Task: estimate the PBEsol on HSE06 geometries result for a nearest-neighbor Mg_C–Hᵢ pair in cubic diamond (carbon) (charge 0, spin 1/2, about Cs symmetry, nucleus: H with 1 C at 1.04 Å and 1 Mg at 1.56 Å, part of the defect, 2.41 Å from the atom with the most spin).
Answer: isotropic ¹H HFCC a_iso -1.50 MHz, T(¹H) (A∥ = A_iso + 2T) -3.14 MHz and spin density integrated over the atom's Voronoi cell 0.014 electrons

Task: estimate the HSE06 result for a nearest-neighbor C_O–Sr_Zr pair in monoclinic zirconium dioxide (charge +1, spin 1/2, on the O site with 3 Zr at a mean 2.09 Å, about C1 symmetry, nucleus: Zr with 6 O at 2.00 to 2.30 Å and 1 C at 2.43 Å, 2.43 Å from the atom with the most spin) (remark: this charge is never the stable one; the isotropic part is numerically unsure by about 3 MHz; the isotropic part lacks core polarization).
Answer: smallest-magnitude principal value of the ⁹¹Zr hyperfine tensor -20.1 MHz, ⁹¹Zr hyperfine interaction tensor eigenvalue of second-largest magnitude -20.7 MHz and zirconium-91 principal hyperfine coupling (largest in magnitude) -37.4 MHz

Q: What does r2SCAN give for magnesium-doped HfO₂, monoclinic P21/c polymorph, 6.25% cation-site substitution, 3.12% of O sites vacant as compensation (clamped to the polar phase's (111) plane at -2% biaxial strain, in its own lowest orientation, one quasi-random Hf30Mg2O62 cell) (remark: not checked against measurements; the monoclinic phase is strongly distorted)?
A: The pseudocubic lattice parameter, shortest axis is 5.049 angstrom, the intermediate pseudo-cubic cell parameter is 5.136 angstrom and the maximum pseudocubic lattice parameter is 5.306 angstrom.

Q: What does optB88-vdW on rev-vdW-DF2 geometries give for an ordered monolayer of the phosphonic acid C11H25O3P (R-PO(OH)2 → RPO3H* + ½ H2, R = undecyl) on Al(111) (clean surface) (3.63 molecules per nm², 1 per cell) (remark: this kind of calculation missed its lab check; such changes were mostly too negative; noisy by about 0.05 eV; a thicker slab binds a little more weakly)?
A: The coating-induced work function change is -1.52 eV.

Q: What does r²SCAN on r²SCAN+rVV10 geometries give for intact adsorbed SiMe2Cl2 on hydroxylated m-HfO₂(-111) slab with 2.3 singly coordinated and 2.3 bridge-bonded OH groups per nm² of surface (coverage 0.76 per nm²) (remark: partly dissociated, with a bond stretched by over 18%; at best metastable, as a reacted form is lower)?
A: The vacuum-level shift upon adsorption (vs. the adsorbate-free surface) is 0.06 eV.

Task: estimate the CCSD(T)//ωB97X-D3(BJ) result for the gas-phase reaction Ga(CH₃)₂Cl + HCl → Ga(CH₃)Cl₂ + CH₄.
Answer: 298 K reaction enthalpy -121.1 kJ/mol

Task: estimate the r2SCAN result for a freestanding (010) thin film (t = 0.52 nm) of palladium monosilicide [Pnma] (3 atomic layers, 300 K, current along [001]) (remark: not checked against measurements).
Answer: ballistic electrical conductance per unit width with a rigid -0.2 eV shift of the Fermi level 2.66 G₀/nm, ballistic electrical conductance per unit width with a rigid -0.1 eV shift of the Fermi level 3.05 G₀/nm, ballistic electrical conductance per unit width with a rigid +0.1 eV shift of the Fermi level 3.92 G₀/nm and ballistic electrical conductance per unit width with a rigid +0.2 eV shift of the Fermi level 3.82 G₀/nm

Task: estimate the RPBE result for a Si dangling bond (backed by three Si, a centre of the Pb family) near the interface of SiO₂ on Si₀.₇₅Ge₀.₂₅(110) coherently strained to Si (0.7 Å into the Si0.75Ge0.25 from interface 2, total charge 0, reaction: Si-H + H2O → Si-OH + H2) (remark: one path at one site in one model; the bonds that change differ from those named; the reactants have a lower arrangement; not checked against measurements).
Answer: initial-state energy E_IS referenced to the isolated neutral passivated dangling bond and H₂O(g) 1.37 eV

Q: What does r²SCAN ΔSCF on r²SCAN+rVV10 geometries give for a C atom (bonded to O and 2 C; one of 3 alike) of intact adsorbed Ir(acac)3 on bare Ir(111) (coverage 0.63 per nm²) (remark: its lab check passed, but had no case like this; a charge-transfer final state, so the main line may lie higher)?
A: The C 1s core-level binding energy relative to E_F (calibrated against one experimental peak) is 286.12 eV.

Task: estimate the PBEsol on r²SCAN geometries result for the point defect Sb_Ru in intermetallic Ru₂Al₃ [I4/mmm] (rich limits set by the pure elements or spontaneous vacancies, ignoring other compounds) (remark: not checked against measurements).
Answer: solution energy of Sb under Ru-rich conditions, relative to bulk Sb 2.96 eV and solution energy of Sb under Al-rich conditions, relative to bulk Sb 1.28 eV

Q: What does rev-vdW-DF2 give for the reaction MoH2(NH3)Cp2* → MoH2Cp2* + NH3* on Mo/N-terminated β-Mo2N(001) (remark: this method puts whole depositions too far uphill; an adsorbate's ring lies on the surface, and has nearly left its metal; the program warned about an electronic state)?
A: The reaction energy E_rxn, non-interacting separate adsorbates is -0.74 eV.

Task: estimate the RPBE ΔSCF on r²SCAN+rVV10 geometries result for an O atom (bonded to C and Si, and to Ta of the surface; O-C 1.44 Å, O-Si 1.70 Å, O-surface Ta 2.23 Å) of intact adsorbed Si(OEt)4 on clean cubic TaN(100) in a distorted geometry (coverage 0.65 per nm²) (remark: not checked against measurements; the thin slab distorts; the surface is metastable, as it has a lower form; the slab is probably too thin, so it may be 0.4 eV off; the hole is probably overscreened in this small cell).
Answer: core-level O 1s binding-energy shift (relative to O bonded to C and Si in gaseous Si(OEt)4, after adding the adsorbate-free surface's work function) -0.41 eV

Q: What does r2SCAN give for the Mo_Ru-N_i pair in ruthenium [P6₃/mmc] (96-site supercell)?
A: The Mo–N interatomic distance (most energetically favourable geometry identified) is 2.02 angstrom.

Task: estimate the LAK ΔSCF on r²SCAN geometries result for an O atom (of a hydroxyl; neighbours Ga at 1.92 Å (which has 4 O), Zn at 2.12 Å (4 O), Zn at 2.34 Å (5 O); H at 0.974 Å; 0.97 Å from the defect) at interstitial H (charge -1; as a hydroxyl; nearest metals Zn at 2.5 Å, Ga at 2.5 Å, Zn at 2.6 Å, Zn at 2.7 Å and Zn at 3.0 Å) in non-crystalline Ga-Zn oxide of metal composition Ga:Zn = 1:2 (remark: a learned potential made the glass; metals trap two of the electrons, and in HSE06 such forms are almost never as stable as charge +1; includes a lasting rearrangement of the glass; without the cell's charged background, about 0.2 eV higher per unit of positive charge).
Answer: E_B(O 1s) − ⟨E_B(O 1s, defect-free film)⟩ 1.65 eV

Q: What does HISS give for near-interface V_O, monoclinic ZrO₂(001) on amorphous SiO₂ (1.9 Å into the amorphous SiO2 from interface 2, at a site bonded to 2 Si) (remark: one site in one model; shallow levels aren't counted)?
A: The stable charge state (E_F at VBM of monoclinic ZrO₂) is 2 e and the equilibrium charge state q for E_F at the monoclinic ZrO₂ CBM is 0.00 e.

Q: What does RPBE on r²SCAN geometries give for Mn on Ni's site in Ni2Si [Pnma] (the lowest of the inequivalent sites, rich limits set by the pure elements or spontaneous vacancies, ignoring other compounds) (remark: not checked against measurements)?
A: The solution energy of Mn under Ni-rich conditions, relative to bulk Mn is 0.58 eV and the solution energy of Mn under Si-rich conditions, relative to bulk Mn is -0.19 eV.

Q: What does LAK on r²SCAN geometries give for an O atom (bonded to 1 In and 3 Zn; 2.77 Å from the defect) at interstitial H (charge -1; as H on metal; nearest metals In at 1.9 Å, In at 2.0 Å, Zn at 2.8 Å, In at 2.9 Å and Zn at 3.1 Å) in non-crystalline In-Zn oxide of metal composition In:Zn = 1:2 (remark: such values missed their lab check; a learned potential made the glass; usually not the lowest form at this charge)?
A: The ¹⁷O quadrupole coupling C_Q (eQV_zz/h) is -1.97 MHz.

Q: What does r2SCAN give for an O atom (bonded to 2 In and 2 Zn; 3.00 Å from the defect) at an O vacancy with one H 3.6 Å away (charge -1; as H on metal; the missing O was bonded to 1 In and 3 Zn; the metals nearest to the vacant site are In at 2.0 Å, Zn at 2.1 Å, In at 2.4 Å, In at 2.6 Å and Zn at 3.1 Å) in amorphous In-Zn oxide (In:Zn = 1:1) (remark: not checked against measurements; a learned potential made the glass; it may ionize in a larger cell; metals trap two of the electrons, and in HSE06 such forms are almost never as stable as charge +1; without the cell's charged background, about 0.2 eV higher per unit of positive charge; with the core hole its sign may differ)?
A: The initial-state O 1s core-level shift (CLS) from the mean O binding energy in the defect-free film is 0.04 eV and the O 1s binding energy shift in the initial-state approximation, relative to the same atom without the defect is 0.25 eV.

Q: What does RPBE give for Sn at the Mo(110)/TiN(111) coincidence interface with N-terminated TiN (one solute atom per 0.98 nm², matched at 14:13 surface cells, rotated by 0.8°, TiN strained by 0.2% and -2.7%) (remark: the same calculation in r2SCAN missed its lab check; an idealized interface, with no sites tried inside the TiN; the fracture surfaces are metastable)?
A: The ΔW_sep per solute atom (Rice-Wang), solute on the TiN fracture surface, negative for embrittlement is -2.32 eV.

Task: estimate the transition-state theory on rev-vdW-DF2//r²SCAN+rVV10 result for the etch step (*N)2SiF2 + CH3F(g) → (*N)SiF3 + *N(CH3) (CH3F breaking the Si-N back bond; once the site has reacted with 1 HF; the site also has a dative bond to *NH2) on β-Si₃N₄(0001) with F and NH coverages of 6.0 and 6.0 nm⁻² (1.50 nm² cell) (remark: r2SCAN+rVV10 missed its lab check on barriers).
Answer: log₁₀ of the barrier-crossing rate (s⁻¹ per free site) from the gas phase at 25 °C and 1 Torr -33.3, log₁₀ of the barrier-crossing rate (s⁻¹ per free site) from the gas phase at 250 °C and 1 Torr -18.5, log₁₀ of the barrier-crossing rate (s⁻¹ per free site) from the gas phase at 600 °C and 1 Torr -10.4, log10 of the rate constant in s⁻¹ for passage from the adsorbed state through the TS at 25 °C -27.6, log10 of the rate constant in s⁻¹ for passage from the adsorbed state through the TS at 250 °C -11.5 and log10 of the rate constant in s⁻¹ for passage from the adsorbed state through the TS at 600 °C -2.8

Task: estimate the B3LYP-D4/C-PCM result for the wet-etch step in which aqueous HF₂⁻ cleaves Ge(OH)₃-F at the Ge-F bond (3 further explicit waters, etchant at 1 mol/L, associative path) (remark: this method missed its lab check).
Answer: Gibbs free energy increase at 25 °C between the two points that define the ωB97M-V barrier 19.7 kJ/mol

Q: What does HSE06 on r²SCAN geometries give for an In atom (bonded to 5 O at 2.04 to 2.24 Å) in amorphous In-Ga-Zn oxide (In:Ga:Zn = 3:2:1) (defect-free, quenched sample 6) (remark: such values missed their lab check, which had only other elements; a learned potential made the glass)?
A: The quadrupole coupling constant C_Q of ¹¹⁵In is -297 MHz.

Q: What does optB88-vdW on rev-vdW-DF2 geometries give for an ordered monolayer of the carboxylic acid C13H26O2 (R-COOH → RCOO* + H*, R = dodecyl, H* on a surface anion) on bare β-Ga₂O₃(010) (1.46 molecules per nm², 1 per cell) (remark: not checked against measurements; the uncoated surface has a lower, rebuilt form)?
A: The energy of reaction per attached molecule starting from the unfunctionalised substrate and the gas (negative if downhill) is -4.59 eV.

Task: estimate the BEEF-vdW on rev-vdW-DF2 geometries result for an ordered monolayer of the phosphonic acid C11H25O3P (R-PO(OH)2 → RPO3H* + ½ H2, R = undecyl) on bare RuAl(110) (remark: this kind of calculation missed its lab check; r2SCAN+rVV10's magnetism here may be an artefact).
Answer: more stable of the coverages 3.19 and 3.99 by energy per molecule 3.19 molecules/nm²